1. model 4 of the SiO2/Si(001) interface, Si atom (bonded to 3 Si at 2.39 to 2.44 Å; 0.0 Å from the defect's centre; 0.5 Å into the Si from the interface) at a Si dangling bond (backed by three Si, a model of the Pb1 centre) (charge -1; 0.5 Å into the Si from the interface) in a stack: HSE06 ΔSCF (remark: atoms' shifts narrowly missed their lab check; one small model of the interface; the frozen core made Si's shifts 12% too large in test molecules) core-level Si 2p binding-energy shift (relative to the same atom without the defect) -1.61 eV